{"formula": "gaseous CuCp(NCMe)", "case": "name: (acetonitrile)(cyclopentadienyl)copper", "xc": "r2SCAN-D4//ωB97X-D3(BJ)", "remark": "not checked against measurements; the ion may have a lower form", "AEA (anion rearranges) [eV]": 0.28}